Within r2SCAN on r2SCAN+rVV10 geometries, a Cl atom (bonded to Al) of intact adsorbed AlCl3 on bare CoSi2(111), ending in a Si-Co-Si trilayer (coverage 0.91 per nm²) is found to have a Bader charge on Cl in the ground state of -0.79 e, a Bader charge of Cl with the core hole (hole charge included) of -0.03 e and an extra electrons in the adsorbate's Bader volumes with the core hole relative to the ground state (overestimate of charge transfer) of 0.50.
Within rev-vdW-DF2, O2 adsorbed on Ru(0001) precovered with 0.6 cymene per nm² (1.59 nm² cell, cymene: p-cymene) (remark: an adsorbed state may be short-lived) is found to have a d(O_ads–Ru_surf), shortest of 1.96 Å and a d_O–O of the adsorbed species of 1.43 Å.
a near-interface Si dangling bond with three Si neighbours in HfO2/SiO2/Si(001) (0.4 Å into the Si from interface 1, the upper (001) face of Si against SiO2, total charge 0, reaction: Si-H → bare Si + H in a nearby bond) was studied in HISS (remark: one path at one site in one model; the same calculation in HSE06 missed its lab check), where its ΔE‡ (forward) equals 2.80 eV.
Within LDA on r2SCAN+rVV10 geometries, an m-ZrO2 (111) slab in vacuum (P21/c, 5 cation layers) (H2O uptake: 4 per 49 Å² per face) (remark: the same calculation in r2SCAN+rVV10 missed its lab check) is found to have an E_surf (mean of both faces, relative to the crystal and free H2O at 0 K) of -0.5 J/m2 and a mean H2O uptake energy per molecule, relative to the adsorbate-free film (negative if downhill) of -1.565 eV.
single Au atom on unsupported 1H-phase MoS2 monolayer with a Mo vacancy and three of the S atoms bonded to it also missing, cut from the upper face (adsorption site on approach from below) was studied in r2SCAN+rVV10, where its Q_B(Au) equals -0.09 e, its Hirshfeld moment on Au equals 0.02 μ_B, its N↑ − N↓ equals 1 μ_B, its minimum Au–S distance equals 2.55 Å and its minimum Au–Mo distance equals 2.70 Å.
Within r2SCAN+rVV10, wurtzite GaN co-doped with Ca (16.7% of cation sites) and Hf (16.7% of cation sites) ((0001)-oriented film at 0% biaxial strain, single Ga32Ca8Hf8N48 special quasirandom structure) (remark: not checked against measurements) is found to have a kt² of 7.1 %.
P at the Σ7 (321)[-111] symmetric tilt grain boundary in fcc Rh (substituting for Rh 0.5 Å from the boundary plane, one solute atom per 0.81 nm²) was studied in r2SCAN (remark: this method missed its lab check), where its E_seg vs. substitutional solute in bulk Rh (E_seg < 0: segregation favored) equals -1.64 eV.
Within LAK on r2SCAN geometries, an In atom (bonded to 5 O; 3.62 Å from the defect) at an O vacancy (charge +2; the missing O was bonded to 1 In, 1 Ga and 1 Zn; nearest metals Ga at 1.7 Å, Zn at 2.4 Å, In at 2.9 Å, Zn at 3.1 Å and In at 3.6 Å) in amorphous InGaZnO4 cooled from the melt at 270 K/ps (remark: such values missed their lab check, which had only other elements; a learned potential made the glass; the structure isn't a minimum in HSE06) is found to have a ¹¹⁵In C_Q of 341 MHz.